Computed values

Within r2SCAN, hexagonal CsCuCl3 (space group P6122, hexagonal) is found to have a largest atomic moment of 0.58 μB, a magnetisation of 0.00 T and a lead of parallel spins over the best other order of -2 meV per magnetic atom. When it is measured, the ordered moment is 0.58 μB (hexagonal, for Cu, 4.2 K).
Within r2SCAN, Pb4IF7 (space group Cmcm, orthorhombic) is found to have a magnetic moment of 0.00 μB per atom.
Within r2SCAN, Pt2SeS (space group P-4m2, tetragonal) is found to have a density of 10.34 g/cm³, an energy above competing phases of 23 meV/atom and a cohesive energy of 4.66 eV/atom.
NaRhSe2 (space group P-3m1, trigonal) was studied in HSE06, where its computed band gap equals 1.56 eV.
Within r2SCAN, Na5Zr2S3 (space group P-6m2, hexagonal) is found to have a largest atomic moment of 0.10 μB, a magnetisation of 0.02 T, a size of the spin polarisation at Fermi level of 43 % and a lead of parallel spins over the best other order of 6 meV per magnetic atom.
HgAl2Te4 (space group I-4) was studied in HSE06, where its formation energy equals -0.52 eV per atom.
Within HSE06, Na3MgNbO5 (space group P-1, triclinic) is found to have a computed least direct gap of 5.53 eV.
ZnNiF4 (space group Cmmm) was studied in r²SCAN+U, where its computed least direct gap equals 4.46 eV.
KNaNi2H6 (space group P63/mmc, hexagonal) was studied in r2SCAN, where its magnetic moment equals 0.00 μB per atom.
Within r2SCAN, LuRu2In (space group Fm-3m) is found to have a density of 11.77 g/cm³, an energy above competing phases of 137 meV/atom, a cohesive energy of 5.04 eV/atom and a states at Fermi level of 1.18 per eV per atom.
Within r²SCAN+U, ZnNiF5 (space group C2/c) is found to have a formation energy of -2.14 eV per atom.
Ti8H9 (space group Fm-3m) was studied in r2SCAN, where its volume equals 9.4 Å³ per atom.